Computed values

PBEsol gives LuCoH₆ (R3̄m) a theoretical band gap of 0.89 eV.